Computed values

formula & symmetry & system & functional & formation energy from the elements [eV atom⁻¹] \\
\hline
Ta₂CuSe₅ & P2₁/m & spin polarization neglected & r2SCAN+rVV10 & -0.75 \\
Sr3Nb2As4 & P21/c & - & r²SCAN & -0.99 \\
VTa₄Ti₅Cu₅O₂₅ & P2₁ & - & r²SCAN & -2.60 \\
AlZnMgYSe₅ & P3m1 & - & optB86b-vdW & -1.16 \\
Ti₂SeS₂ & Cmc2₁ & - & r2SCAN+rVV10 & -1.58 \\
ordered Hg₀.₅Zn₀.₅As₂ & C2 & - & r2SCAN+rVV10 & -0.05 \\
Mn₂GeTaSe₆ & R-3m & - & r2SCAN+rVV10 & -0.58 \\
AlCu₃O₆ & Pmma & - & r2SCAN+U & -1.20 \\
Au₄Cu₂O₃ & C2 & - & r²SCAN & -0.36 \\
LaMgSi2 & I41/amd & - & r²SCAN & -0.63 \\
TaNbSb2 & C2/m & - & r2SCAN+rVV10 & -0.28 \\
Ti₃B & I4/mmm & - & r²SCAN & -0.23 \\
Y2CrNiSi4 & Pmmn & - & r²SCAN & -0.73 \\
Mo3Mn2C & R3 & - & PBEsol & 0.02 \\
Co2Mo2Te2O13 & P1 & - & r2SCAN+U+rVV10 & -1.32 \\
Pd₇Ni₂Sb & P4/nmm & - & r²SCAN & -0.14 \\
VMo2N4 & Pm & - & r²SCAN & -0.77 \\
Ti₂HfN₄ & C2/c & - & r²SCAN & -1.65 \\
ThTe2 & Immm & - & r2SCAN+rVV10 & -1.41 \\
VIr₂O₇ & P2₁/c & - & r2SCAN+rVV10 & -1.44 \\
SnPdFeGeS₄ & Pca2₁ & - & r2SCAN+rVV10 & -0.47 \\
TiAsO3 & C2 & - & r2SCAN+U+rVV10 & -2.39 \\
WVN₃ & Pmc2₁ & - & r2SCAN+rVV10 & -0.82 \\
ScFeGeSe₅ & P-1 & - & r2SCAN+rVV10 & -0.80 \\
AlTiFe₂ & Fm-3m & - & PBEsol & -0.47 \\
AlMn₃As₃ & C222₁ & - & r2SCAN+rVV10 & -0.35 \\
CoYC₂ & Amm2 & - & r²SCAN & -0.38 \\
MnAlO₄H & Pm & - & r²SCAN & -2.25 \\
BeMn₂ & I4/mcm & - & r²SCAN & -0.08 \\
In₂CuSi₂N₅ & Aea2 & - & r²SCAN & -0.53 \\
Al₁₀Ga₃O₁₇ & Cm & - & r²SCAN & -2.91 \\
GaTiFe₂ & I4/mmm & - & r²SCAN & -0.20 \\